DFT results

crystal & space group & case & method & remark & result & observed \\
\hline
orthorhombic GaCsTe2 & #40 & - & WC & - & mean electron mass 0.79 m_e & - \\
trigonal WVS3Se & #156 & - & HSE06+D3(BJ) & - & net moment 0.16 μB/atom & - \\
orthorhombic SiCl2F3I & #64 & - & rVV10 & - & volume 22.5 Å³/atom & - \\
monoclinic In2Te5 & #12 & - & hybrid DFT (HSE06) & - & density of states within about 0.2 eV of the Fermi level 0.345 states/eV per atom & - \\
orthorhombic ZnAgCaSi2 & #22 & atomic ordering with I-4m2 symmetry & r2SCAN+SOC & - & volume 18.4 Å³/atom & - \\
RuCo3Ni2 & Amm2 & - & PET-OMat-S (machine-learned potential) & - & energy of formation 0.08 eV/atom & - \\
Ta2WFe & P4/mmm & spins ferromagnetic & DFT (r2SCAN) & - & computed band gap 0.00 eV & - \\
tetragonal Ni3Fe & #139 & - & HSE03 & - & computed band gap 0.00 eV & - \\
orthorhombic GaSnBr5 & #71 & - & SevenNet-l3i5 (machine-learned potential) & - & lowest optical phonon at the zone centre (negative if imaginary) -47.15 cm⁻¹ & - \\
hexagonal CdS & #186 & - & GLLB-SC & - & mean electron mass 0.17 m_e & CdS (phase not stated): electron mass = 0.21 m_e (weighted average over directions) \\
monoclinic Au3AgSb & #15 & - & hybrid DFT (HSE06) & - & volume 19.0 Å³/atom & - \\
cubic perovskite NpBaO3 & - & - & PBEsol+U & doubtful & bulk modulus 118 GPa & - \\
trigonal Ti2Se3Te & #156 & at the lattice parameters of Mo2Se3Te & DFT (LDA) & - & computed band gap 0.00 eV & - \\
Cs2ScI5 & P4/mmm & - & optB86b-vdW & doubtful & mean electron mass 3.01 m_e & - \\
hexagonal V3GeN2 & #194 & - & DFT (r2SCAN) & doubtful: a missing or small moment may come from starting with too little spin, or none & volume 10.6 Å³/atom & - \\
monoclinic C3Si7 & #8 & under biaxial strain of +0.8% in the (001) plane & MEAM (force field) & - & volume 14.3 Å³/atom & - \\